Calculations on orthorhombic lanthanum metaphosphate (#20) with DD-r2SCANH with spin-orbit coupling yield a theoretical E_gap of 9.79 eV.